| formula | case | theory | remark | result |
|---|---|---|---|---|
| low-density non-crystalline InGaZnO₄ (mass density 5.24 g/cm³) | O atom (bonded to 2 Ga and 1 Zn; 3.11 Å from the defect) at interstitial H (charge +1; as a hydroxyl; nearest metals Ga at 2.4 Å, In at 2.6 Å, Zn at 3.2 Å, Zn at 3.4 Å and Ga at 3.8 Å) | DFT (r2SCAN) | not checked against measurements; a learned potential made the glass; the structure isn't a minimum in HSE06; without the cell's charged background, about 0.2 eV higher per unit of positive charge; with the core hole its sign may differ | initial-state O 1s core-level binding energy shift relative to the O average in the defect-free film 0.03 eV; initial-state ΔBE(O 1s) vs. the same atom without the defect -0.10 eV |
| gas-phase reaction AgI → Ag + I | - | a collision-limit estimate on CCSD(T)//PBE0-D3(BJ) | not checked against measurements | log10 of an upper bound on the high-pressure rate constant in s⁻¹ at 200 °C -11.1; log10 of an upper bound on the high-pressure rate constant in s⁻¹ at 300 °C -6.7; log10 of an upper bound on the high-pressure rate constant in s⁻¹ at 400 °C -3.6 |
| Si/Ti co-substituted ZrO₂ (monoclinic, P21/c) with cation fractions of 6.25% and 6.25%, respectively | stress-free, one quasi-random Zr28Si2Ti2O64 cell | r2SCAN+rVV10 | not checked against measurements; the monoclinic phase is strongly distorted | bulk modulus K (VRH) 181 GPa; shear modulus G (VRH) 81 GPa |
| amorphous In-Ga-Zn oxide (In:Ga:Zn = 10:1:1) | O atom (neighbours In at 2.07 Å (which has 5 O), In at 2.12 Å (5 O), In at 2.16 Å (5 O); 2.6 Å from the defect) at an O vacancy (charge +2; the missing O was bonded to 3 In and 1 Zn; nearest metals Zn at 2.3 Å, In at 2.3 Å, In at 2.4 Å, In at 2.7 Å and Zn at 3.1 Å), 1 eV broadening, energy scale calibrated to ZnO's measured peak | r2SCAN with a full core hole | such values missed their lab check; a learned potential made the glass | X-ray absorption onset E_onset at the O K edge (0.25 Mb criterion) 530.65 eV; center of gravity of the O K-edge absorption from 528 to 548 eV 538.50 eV; oxygen K-edge absorption peak energy (1st of 2 peaks) 532.3 eV; energy position of oxygen K-edge XANES peak 2 of 2 539.4 eV |
| amorphous oxide with a metal composition of In:Ga:Zn = 3:1:2 | O atom (bonded to 2 In, 1 Ga and 1 Zn; to 1 In, 1 Ga and 1 Zn without the defect; 3.99 Å from the defect) at an O vacancy holding two H (charge +2; as one H on metal and a hydroxyl; the missing O was bonded to 1 In, 1 Ga and 2 Zn; nearest metals Zn at 1.7 Å, Ga at 2.0 Å, Zn at 2.1 Å, In at 3.0 Å and Ga at 3.4 Å) | DFT (r2SCAN) | such values missed their lab check; a learned potential made the glass; includes a lasting rearrangement of the glass | ¹⁷O C_Q 4.28 MHz; η_Q 0.37 |
| amorphous SiO2 with 4.1 OH per nm² | reaction O-[C4H12NSi]* + Ta(NMe2)5 → O-Ta(NMe2)4* + [C4H12NSi]NMe2 (Ta(NMe2)5 = pentakis(dimethylamido)tantalum) at a full inhibitor layer of bis(dimethylamino)dimethylsilane (bound by SiMe2(NMe2)2 + H* → SiC4H12N* + C2H7N; 2.1 per nm²), 1.45 nm² cell, gas at 10 Pa | transition-state theory on optB88-vdW//r2SCAN+rVV10 | not checked against measurements; a higher saddle may lie on the way; an unconfirmed saddle; one patch of a glass that a learned potential made; the slab has a lower form; with estimated vibrations | common logarithm of the forward reaction rate coefficient (per second, from the adsorbed state) at 250 °C -22.9 |
| stack of α-In2Se3 (fourfold side up), α-In2Se3 (fourfold side down) and α-In2Se3 (fourfold side down) (bottom to top) in AcBbA BcCaB CaAbC stacking | sites lettered from the bottom, anions in capitals | r2SCAN+rVV10 | not checked against measurements | lattice constant (fixed at the monolayer value) 4.028 Å; magnitude of the electrostatic potential step across a lone α-In2Se3 layer on this lattice 1.364 V |
| CH₃ adsorbed on the Si-terminated HfSi(210) surface (b < c < a) | - | RPBE//rev-vdW-DF2 | the same calculation in rev-vdW-DF2 missed its lab check on binding energies | harmonic-oscillator adsorption free energy at 10 Pa, 200 °C -0.06 eV; harmonic-oscillator adsorption free energy at 10 Pa, 300 °C 0.19 eV; harmonic-oscillator adsorption free energy at 10 Pa, 400 °C 0.43 eV |
| h-BN | strontium substitutional on boron | r2SCAN+rVV10 with HSE06 band edges | this method missed its lab check | highest stable defect charge state 1 e; lowest charge state that is stable -1 e |
| 180-degree domain wall lying in (010) in ferroelectric Pca21 Hf₀.₉₆₄Si₀.₀₃₆O₂ | with the tetragonal pattern reversed and the polar layers in register, which is locally Pbca, one random arrangement of 168 sites | r2SCAN+rVV10 | - | l_av(Hf), domain interior 2.142 Å; l_av(Si), domain interior 1.865 Å; mean bond length of Hf at the wall 2.144 Å |
| gas-phase dissociative ionization e⁻ + InMe2(NEt2) → InMe(NEt2)⁺ + CH3 + 2 e⁻ | - | B2GP-PLYP-D3(BJ)//ωB97X-D3(BJ) | not checked against measurements | 0 K thermochemical threshold energy 8.29 eV |
| amorphous oxide with a metal composition of In:Ga:Zn = 4:2:3 | O atom (bonded to 1 In, 1 Ga and 2 Zn; 2.89 Å from the defect) at an O vacancy holding two H (charge +2; as one H on metal and a hydroxyl; the missing O was bonded to 4 In; nearest metals In at 2.1 Å, In at 2.3 Å, In at 2.6 Å, In at 2.6 Å and In at 3.3 Å) | DFT (r2SCAN) | such values missed their lab check; a learned potential made the glass | ¹⁷O C_Q -2.49 MHz; η_Q 0.73 |
| gaseous IrS⁻ | triplet, anion of: iridium monosulfide | ωB97X-D3(BJ) | - | Ir partial atomic charge (Hirshfeld) -0.50 e; S partial atomic charge (Hirshfeld) -0.50 e; Hirshfeld spin population on the Ir atom 1.55; Hirshfeld spin population on the S atom 0.45 |
| amorphous HfO2 with 6.7 F per nm² | reaction Hf* + 4 F* + 2 CH4(g) → Hf vacancy + HfF2(CH3)2(g) + 2 HF(g) at a top Hf atom (originally bonded to 5 F and 1 O), 1.19 nm² cell | HSE06-D3(BJ)//r2SCAN+rVV10 | r2SCAN+rVV10 missed its lab check on which materials etch; one patch of a glass that a learned potential made; the surface is metastable, as it has a lower form | overall reaction energy, normalised to the number of atoms removed 8.43 eV |
| pair of neutral Sb and W atoms in vacuum | lowest electronic state found | scalar-relativistic r2SCAN | - | energy of the next electron configuration found above the lowest at 0.4 Å separation 0.21 eV; energy of the next electron configuration found above the lowest at 1.2 Å separation 0.62 eV; energy of the next electron configuration found above the lowest at 1.3 Å separation 0.40 eV; energy of the next electron configuration found above the lowest at 1.4 Å separation 0.93 eV; energy of the next electron configuration found above the lowest at 1.5 Å separation 0.42 eV; energy of the next electron configuration found above the lowest at 1.6 Å separation 0.99 eV |
| Ga-Zn-O in the amorphous phase (Ga:Zn at. ratio 5:1) | O atom (bonded to 3 Ga and 1 Zn; 3.35 Å from the defect) at interstitial H (charge -1; as a hydroxyl; nearest metals Ga at 2.3 Å, Ga at 2.4 Å, Ga at 2.4 Å, Ga at 2.9 Å and Ga at 3.0 Å) | HSE06 on r2SCAN geometries | such values missed their lab check; a learned potential made the glass; metals trap two of the electrons, and in HSE06 such forms are almost never as stable as charge +1 | ¹⁷O C_Q 4.66 MHz |